Calculated properties

* HfPdSi (Pnma), (001)-oriented surface, 3.8 Å film: r²SCAN surface energy 2.35 J/m2
* lithium niobite (LiNbO₂), Re incorporated on the Li sublattice, 1 in 8: HISS calculated largest Eg near the Fermi energy 1.640 eV, calculated E_LUMO − E_HOMO 1.640 eV
* Cs₂KRhCl₆ (Fm3̄m), neutral Cs vacancy, 40-atom cell, from the pure elements: LDA (remark: doubtful: it includes the strain energy of another functional's geometry) formation energy 4.61 eV
* LaYRuCu (F4̄3m), (110)-oriented surface, 4.9 Å film: r²SCAN mean nearest-neighbour (NN) spacing 2.602 Å, film thickness (nucleus to nucleus) 3.117 Å, smallest interatomic separation 2.439 Å
* MnPd₈ (I4/mmm), (100)-oriented surface, 8.2 Å film: PBEsol+DMFT largest screened d-shell local moment in the paramagnetic phase 4.183 Bohr magnetons, highest instantaneous on-site magnetic moment of the d electrons 4.252 Bohr magnetons
* Ba₂SrB₂O₆ (C2/m), (100)-oriented surface, 8.5 Å film: HSE calculated min. direct gap 4.086 eV
* Sr₂OTe (Cmcm), (110)-oriented surface, 16.2 Å film: r2SCAN+D3(BJ)-ATM conduction band minimum below the vacuum level 2.30 eV
* CaPd₄In₂ (P4₂/mnm), (100)-oriented surface, 11.7 Å film: PET-OMAD-S (machine-learned potential) surface energy 1.05 J/m2
* arsenic triselenide (As₂Se₃) (C2/m), Au incorporated on the As sublattice (6-fold site), 1 in 12: optB88-vdW (remark: doubtful: it includes the strain energy of another functional's geometry) energy of substitution 0.77 eV
* Ca₃AuSn₃Ge₂ (P31m), neutral Sn vacancy, 27-atom cell, from the pure elements: r²SCAN formation energy 0.26 eV
* Hf2Ta2Se7Te (Pm), neutral Ta vacancy (site 2 of 2), 24-atom cell: optB88-vdW electronic density of states near the Fermi level (within about 0.4 eV) 0.339 states/eV per atom
* MgCd₂Zn₂S₅ (Cm): r²SCAN conduction-band effective mass 0.20 m_e